Computed values

At the r²SCAN level, CaGeP2O8 [C2/c] shows a crystallographic density Dx of 3.63 g/cm^3, a ΔE vs. competing phases of -6 meV atom⁻¹ and an E_coh per atom of 5.48 eV atom⁻¹.

According to r²SCAN, RhMg2Si [P63/mmc] has a crystallographic density Dx of 4.47 g/cm^3, a ΔE vs. competing phases of -24 meV atom⁻¹, an E_coh per atom of 3.97 eV atom⁻¹ and a DOS at the Fermi level of 0.19 per eV per atom.

At the r²SCAN+rVV10 level, TaHfC2 [R-3m] shows a crystallographic density Dx of 13.64 g/cm^3, a ΔE vs. competing phases of -15 meV atom⁻¹, an E_coh per atom of 8.57 eV atom⁻¹ and a DOS at the Fermi level of 0.27 per eV per atom. Measurements on Ta0.5Hf0.5C (alloy, rock salt, Fm-3m) find a density of 13.6 g/cm³ (X-ray diffraction).

According to r²SCAN, C15 Pt2Ca [Fd-3m] has a crystallographic density Dx of 12.78 g/cm^3, a ΔE vs. competing phases of -99 meV atom⁻¹, an E_coh per atom of 5.50 eV atom⁻¹ and a DOS at the Fermi level of 0.68 per eV per atom.